{"formula": "substrate-free HfO2 film with a thickness of 6 cation layers, cut parallel to the (001) plane of the polar Pca21 crystal", "case": "polar c axis, Cl⁻ adsorption on the positive face and H⁺ adsorption on the negative face, 1 of each per 26 Å² surface cell", "xc": "r2SCAN+rVV10", "remark": "not checked against measurements", "mean cation Bader charge QB in cation layer 1 from the positively polarised surface [e]": 2.59, "mean cation Bader charge QB in cation layer 2 from the positively polarised surface [e]": 2.66, "mean cation Bader charge QB in cation layer 3 from the positively polarised surface [e]": 2.66, "mean cation Bader charge QB in cation layer 4 from the positively polarised surface [e]": 2.66, "mean cation Bader charge QB in cation layer 5 from the positively polarised surface [e]": 2.66, "mean cation Bader charge QB in cation layer 6 from the positively polarised surface [e]": 2.62}
{"formula": "substrate-free Hf0.5Zr0.5O2 film with a thickness of 12 cation layers, cut parallel to the (101) plane of the polar Pca21 crystal", "case": "polarization along the c axis, alternating Hf/Zr layers, per 37 Å² surface cell: 3 adsorbed H2O per side, 1 H⁺ moved from the positive to the negative side", "xc": "r2SCAN+rVV10", "remark": "not checked against measurements", "mean cation Bader charge QB in cation layer 1 from the positively polarised surface [e]": 2.66, "mean cation Bader charge QB in cation layer 2 from the positively polarised surface [e]": 2.67, "mean cation Bader charge QB in cation layer 3 from the positively polarised surface [e]": 2.67, "mean cation Bader charge QB in cation layer 4 from the positively polarised surface [e]": 2.67, "mean cation Bader charge QB in cation layer 5 from the positively polarised surface [e]": 2.67, "mean cation Bader charge QB in cation layer 6 from the positively polarised surface [e]": 2.67}
{"formula": "m-ZrO2 (010) slab in vacuum (P21/c, 6 cation layers)", "case": "1 HF adsorbed on each surface per 27 Å² cell", "xc": "r2SCAN+rVV10", "remark": "not checked against measurements", "mean Bader charge of the cations in cation layer 1, counted inward from the surface and averaged over the two faces [e]": 2.68, "mean Bader charge of the cations in cation layer 2, counted inward from the surface and averaged over the two faces [e]": 2.67, "mean Bader charge of the cations in cation layer 3, counted inward from the surface and averaged over the two faces [e]": 2.67}
{"formula": "anatase TiO2 (100) (bulk I41/amd, free-standing slab, 4 cation layers)", "case": "uncovered surfaces", "xc": "r2SCAN+rVV10", "remark": "not checked against measurements", "mean Bader charge of the cations in cation layer 1, counted inward from the surface and averaged over the two faces [e]": 2.27, "mean Bader charge of the cations in cation layer 2, counted inward from the surface and averaged over the two faces [e]": 2.33}